DFT results

compound  symmetry  case  theory  remark  ordinary RH at 295 K (H ∥ a, low-field limit, negative if electron-like) [×10⁻¹⁰ m³/C]  initial slope dρ_H/dB of the ordinary Hall resistivity at 295 K for B ∥ c (negative if electron-like) [×10⁻¹⁰ m³/C]  ordinary ⟨RH⟩ (295 K, B → 0, orientation average) [×10⁻¹⁰ m³/C]
LaCu2Sn2  P4/nmm  r2SCAN structure  r2SCAN + Boltzmann transport with a constant mean free path  this method missed its lab check  3.44  4.11  3.66
YNi2Ge2  I4/mmm  r2SCAN structure  r2SCAN + Boltzmann transport with a constant mean free path  this method missed its lab check; the bands' parts of the mean Hall coefficient nearly cancel, so unequal scattering could change even its sign  0.935  -1.04  0.277